Calculated properties

Formula; Symmetry; Case; Functional; Remark; Result
CaPd₂SiP; I4mm; -; LAK; doubtful: it includes the strain energy of another functional's geometry; formation energy per atom -0.77 eV/atom
YHfN₂; R3̄m; -; r2SCAN meta-GGA; -; "density of states within about 0.2 eV of the Fermi energy 0.213 states/eV per atom; mean carrier speed at the Fermi energy 9.133 10⁵ m/s"
BeAs₂; C2/c; at p = 8 GPa; TM; -; volume 17.1 Å³ per atom
As₃Se₂S₂; C2/m; -; DFT (PBEsol); -; formation energy per atom -0.01 eV/atom
ZrSi₇C₃Ge₅; R3m; -; r2SCAN+SOC; -; density of states within about 0.4 eV of the Fermi energy 0.145 states/eV per atom
W₂AlInSe₈; Cm; -; DFT (PBEsol); -; volume 21.8 Å³ per atom
IrAl₂; Fm3̄m; uniaxially strained by +2% along [111], zero transverse strain; WC; -; calculated VBM–CBM gap 0.00 eV
RbCaH₃; Pm3̄m; -; HSE06 hybrid DFT; -; calculated VBM–CBM gap 4.48 eV
Sr₂PdH₄; I4/mmm; -; rSCAN; doubtful: it includes the strain energy of another functional's geometry; formation energy per atom -0.63 eV/atom
In₇P₂As₃Sb₂; Cm; -; PET-OMat-S (machine-learned potential); -; bulk modulus 46 GPa
Ru₄NiAl₃; P4/mmm; -; MACE-MPA-0 (machine-learned potential); -; volume 13.3 Å³ per atom
Ga₄AlN₂As₃; R3m; uniaxially strained by -1% along [11̄00]; r2SCAN meta-GGA; -; ⟨ε⊥⟩ 0.296 %
Cs2CrF4; I4/mmm; -; DFT (PBEsol); not the ground state; "highest Γ-point phonon frequency of the simulation cell 445.7 cm⁻¹; maximum local spin moment 3.193 μB"
TaMo₈; I4/mmm; +1% equibiaxial strain in (100); SevenNet-0 (machine-learned potential); -; "E(ε) − E(0) 2.166 meV per atom; mean biaxial stress (tension positive) 2.159 GPa"
IrNi₃Au₆Al₂; P3m1; -; DFT (PBEsol); -; formation energy per atom -0.03 eV/atom
Re3SnS4Te4; R3m; -; r2SCAN meta-GGA; -; formation energy per atom -0.35 eV/atom
Sr2WAgO6; C2/m; +3.6% uniaxial strain along [001]; r2SCAN meta-GGA; -; volume 13.9 Å³ per atom
La₃YLu₂O₉; P3m1; uniaxially strained by +0.5% along [0001]; MACE-MPA-0 (machine-learned potential); -; volume 14.8 Å³ per atom
RhAg₃Cu₄; I4/mmm; -; MACE-MPA-0 (machine-learned potential); -; "Voigt–Reuss–Hill shear modulus 35.02 GPa; Hill Young's modulus EH 95.47 GPa; stiffness matrix element C11 165.8 GPa; stiffness matrix element C12 74.85 GPa; stiffness matrix element C13 111.2 GPa; stiffness matrix element C33 122.2 GPa"
Pb3CGe2; P-4m2; -; MACE-MPA-0 (machine-learned potential); -; formation energy per atom 0.69 eV/atom
SrAl2P2; P63/mmc; -; DFT (PBEsol); -; bulk modulus 68 GPa
TaN; P-62m; +3% uniaxial strain along [1-100]; r2SCAN meta-GGA; doubtful: the average over energy may be far from the value at the Fermi level itself, and can even change the other way; density of states within about 0.2 eV of the Fermi energy 0.092 states/eV per atom
YAl₃N₄; R3m; -; HSE06 hybrid DFT; -; calculated direct gap Eg,dir 3.985 eV
PdNi₂B; Cmcm; -; SCAN; doubtful: it includes the strain energy of another functional's geometry; formation energy per atom -0.22 eV/atom